Simulation summary

Calculations on a Cl atom (bonded to W; accepting an H bond from O; one of 5 alike) of intact adsorbed WCl6 on amorphous HfO<sub>2</sub> with 6.7 OH groups/nm² (adsorbed at an areal density of 0.84/nm²) with HSE06 ΔSCF on r2SCAN+rVV10 geometries (remark: its lab check passed, but had no case like this; one small patch, and a learned potential made the glass; at best metastable, as a reacted form is lower; a bond of the surface opens) yield a binding energy E<sub>b</sub> of the chlorine 2p3/2 level with respect to the vacuum level of the surface without adsorbates (calibrated to one measured line) of 202.70 eV.
Calculations on a Cl atom (bonded to Hf; Cl-Hf 2.33 Å) of intact adsorbed HfCl4 on fluorinated wurtzite ZnO(10-10) slab, 11.9 F per nm² (adsorbed at an areal density of 0.75/nm²) with PBEsol ΔSCF on r2SCAN+rVV10 geometries (remark: its lab check passed, but had no case like this; the surface is metastable, as it has a lower form; at best metastable, as a reacted form is lower; a bond of the surface opens) yield a binding energy E<sub>b</sub> of the chlorine 2p3/2 level with respect to the vacuum level of the surface without adsorbates (calibrated to one measured line) of 204.89 eV.
With PBEsol ΔSCF on r2SCAN+rVV10 geometries, we obtain for a Cl atom (bonded to Hf; one of 2 alike) of intact adsorbed HfCl4 on beta-Si<sub>3</sub>N<sub>4</sub> (10-10) (clean surface) (adsorbed at an areal density of 0.76/nm²) (remark: its lab check passed, but had no case like this; partly dissociated, with a bond stretched by over 18%; at best metastable, as a reacted form is lower) a binding energy E<sub>b</sub> of the chlorine 2p3/2 level with respect to the vacuum level of the surface without adsorbates (calibrated to one measured line) of 205.11 eV.
With RPBE ΔSCF on r2SCAN+rVV10 geometries, we obtain for a Cl atom (bonded to In) of intact adsorbed InCl3 on pristine Ir(111) (adsorbed at an areal density of 0.98/nm²) (remark: its lab check passed, but had no case like this; at best metastable, as a reacted form is lower; a charge-transfer final state, so the main line may lie higher) a Cl 2p3/2 core-level binding energy relative to E<sub>F</sub> (calibrated against one experimental peak) of 197.85 eV.
Calculations on a surface Cl atom (bonded to Al, and to Hf of the adsorbate; accepting an H bond from O; 0.2 Å below the adsorbate-free surface's top heavy atom) beside the adsorbed product of the step O-H* + Hf(NEtMe)4 → O-Hf(NEtMe)3* + HNEtMe on chlorinated α-Al<sub>2</sub>O<sub>3</sub>(0001) surface holding 5.1 bridging OH and 5.1 terminal Cl per nm² (adsorbed at an areal density of 0.73/nm²) with HSE06 ΔSCF on r2SCAN+rVV10 geometries (remark: its lab check passed, but had no case like this; the product may have lower forms) yield a binding energy E<sub>b</sub> of the chlorine 2p3/2 level with respect to the vacuum level of the surface without adsorbates (calibrated to one measured line) of 205.57 eV.